At the LDA level, the (100) surface of Hf2TiC2 (C2/m) (9.5 Å film) shows an electronic density of states near the Fermi level (within about 0.2 eV) of 0.648 states/eV per atom.

According to optB88-vdW, a gold dopant on a platinum site in BaPtCu (P-6m2) (1 out of 8) (remark: doubtful: it includes the strain energy of another functional's geometry) has a substitution energy of 0.01 eV.

At the PET-OMAD-S (machine-learned potential) level, Na3CaYS4 (P-43m) shows a ΔHf of -1.35 eV/atom.

According to r2SCAN, HfTa3C3 (R3m) has an a-axis lattice constant of 6.318 Å and a c-axis lattice parameter of 30.79 Å.

At the HSE06+D3(BJ) level, Zr2Sn2S7Se (Pm) shows a computed largest energy gap near the Fermi level of 0.728 eV and a computed ε(lowest unoccupied) − ε(highest occupied) of 0.728 eV.

According to PBEsol, Ni3InBi(11-20) surface (P-6m2) (thickness t = 8.5 Å) has an electronic density of states near the Fermi level (within about 0.2 eV) of 0.701 states/eV per atom.

At the HSEsol level, the (100) surface of CaPd2InGa (P4/nmm) (8.7 Å film) shows an electronic density of states near the Fermi level (within about 0.2 eV) of 0.406 states/eV per atom.

According to r2SCAN, Ba2GaAsP(100) surface (Pmmn) (thickness t = 4.3 Å) has an average distance from each atom to its closest neighbor of 2.645 Å, a slab thickness between the outermost nuclei of 2.928 Å and a shortest interatomic distance of 2.311 Å.